{"formula": "AgPtO3", "sg": "Fd-3m", "xc": "r2SCAN meta-GGA", "mean Ag Bader volume [Å3]": 19.0, "mean Pt Bader volume [Å3]": 12.3, "mean O Bader volume [Å3]": 10.6}
{"formula": "CuMn4O8", "sg": "C2/m", "xc": "r²SCAN+U", "mean Cu Bader volume [Å3]": 10.7, "mean Mn Bader volume [Å3]": 7.8, "mean O Bader volume [Å3]": 13.7}
{"formula": "TiCr2Mn", "sg": "F-43m", "xc": "r2SCAN meta-GGA", "mean Ti Bader volume [Å3]": 10.2, "mean Cr Bader volume [Å3]": 13.7, "mean Mn Bader volume [Å3]": 15.5}
{"formula": "K2Y2UTe6", "sg": "C2/m, No. 12", "xc": "r²SCAN+rVV10", "mean K Bader volume [Å3]": 22.8, "mean Y Bader volume [Å3]": 16.5, "mean U Bader volume [Å3]": 22.7, "mean Te Bader volume [Å3]": 50.9}
{"formula": "Na2Sc2Sb2O", "sg": "I4/mmm, No. 139", "xc": "r2SCAN meta-GGA", "mean Na Bader volume [Å3]": 10.2, "mean Sc Bader volume [Å3]": 11.1, "mean Sb Bader volume [Å3]": 50.1, "mean O Bader volume [Å3]": 15.1}
{"formula": "alpha-RhBi4", "xc": "r²SCAN+rVV10", "mean Rh Bader volume [Å3]": 19.6, "mean Bi Bader volume [Å3]": 30.4}
{"formula": "columbite CaNb2O6", "xc": "r2SCAN meta-GGA", "mean Ca Bader volume [Å3]": 11.5, "mean Nb Bader volume [Å3]": 9.4, "mean O Bader volume [Å3]": 13.8}
{"formula": "Sc2Au2Ga", "sg": "P4/mbm, No. 127", "xc": "r2SCAN meta-GGA", "mean Sc Bader volume [Å3]": 11.0, "mean Au Bader volume [Å3]": 26.4, "mean Ga Bader volume [Å3]": 22.1}
{"formula": "Ba6As3Br2Cl", "sg": "P-3m1, No. 164", "xc": "r²SCAN+rVV10", "mean Ba Bader volume [Å3]": 30.3, "mean As Bader volume [Å3]": 47.0, "mean Br Bader volume [Å3]": 44.3, "mean Cl Bader volume [Å3]": 36.7}
{"formula": "La3Pd2Ge4", "sg": "C2/m, No. 12", "xc": "r2SCAN meta-GGA", "mean La Bader volume [Å3]": 22.6, "mean Pd Bader volume [Å3]": 23.7, "mean Ge Bader volume [Å3]": 23.6}
{"formula": "Mg2TiCo5B2", "sg": "P4/mbm", "xc": "r2SCAN meta-GGA", "mean Mg Bader volume [Å3]": 5.0, "mean Ti Bader volume [Å3]": 9.5, "mean Co Bader volume [Å3]": 14.3, "mean B Bader volume [Å3]": 8.4}
{"formula": "CePtSi", "sg": "I41md", "xc": "r2SCAN meta-GGA", "mean Ce Bader volume [Å3]": 20.2, "mean Pt Bader volume [Å3]": 26.6, "mean Si Bader volume [Å3]": 17.3}
{"formula": "Sc6Ni18Ge11", "sg": "Immm, No. 71", "xc": "r2SCAN meta-GGA", "mean Sc Bader volume [Å3]": 10.3, "mean Ni Bader volume [Å3]": 12.9, "mean Ge Bader volume [Å3]": 15.1}
{"formula": "Ni4CoFeS8", "sg": "F-43m, No. 216", "xc": "r2SCAN meta-GGA", "mean Ni Bader volume [Å3]": 9.5, "mean Co Bader volume [Å3]": 12.4, "mean Fe Bader volume [Å3]": 12.0, "mean S Bader volume [Å3]": 19.6}
{"formula": "Sr2AuZn4Ge3", "sg": "P-4m2, No. 115", "xc": "r2SCAN meta-GGA", "mean Sr Bader volume [Å3]": 18.8, "mean Au Bader volume [Å3]": 25.6, "mean Zn Bader volume [Å3]": 16.4, "mean Ge Bader volume [Å3]": 24.4}
{"formula": "Na2SrVO(PO4)2", "sg": "Pnma, No. 62", "xc": "r²SCAN+U", "mean Na Bader volume [Å3]": 8.1, "mean Sr Bader volume [Å3]": 16.3, "mean V Bader volume [Å3]": 7.5, "mean P Bader volume [Å3]": 2.8, "mean O Bader volume [Å3]": 15.0}